Calculated properties

| compound | case | theory | remark | result |
|---|---|---|---|---|
| van der Waals bilayer of monolayer H-MoTe₂ on polar monolayer Ga₂Te₃ in the α-In₂Se₃ structure | 2×2 on √3×√3 cells, rotated by 30°, the polar layer strained to fit, the polar layer's dipole towards H-MoTe2, which lies on its fourfold side | HSE06 on r2SCAN+rVV10 geometries | not checked against measurements | valence band offset (H-MoTe2's edge minus the polar layer's) -0.564 eV; valence band edge of H-MoTe2 relative to the vacuum below the polar layer -6.094 eV; conduction band offset (H-MoTe2's edge minus the polar layer's) 0.248 eV; conduction band edge of H-MoTe2 relative to the vacuum below the polar layer -4.570 eV |
| polar α-In₂Se₃-type monolayer Al₂Se₃ covered with a monolayer of SnS₂ | 1×1 on 1×1 cells, the polar layer strained to fit, the polar layer's dipole towards SnS2, which lies on its fourfold side | rev-vdW-DF2 | not checked against measurements; rough, as the gap is nearly or fully closed | valence band discontinuity (E_v of SnS₂ minus E_v of the polar layer) -1.489 eV; vacuum-aligned VBM of SnS₂ (vacuum taken below the polar layer) -7.896 eV; E_CBM(SnS₂) − E_CBM(polar layer) -1.588 eV; conduction band edge E_c of SnS₂ with respect to the vacuum level beneath the polar layer -6.415 eV |